DFT results

| Formula | Space group | Method | Volume [A^3/atom] |
|---|---|---|---|
| SrH2Cl4 | Fdd2 | r2SCAN meta-GGA | 22.2 |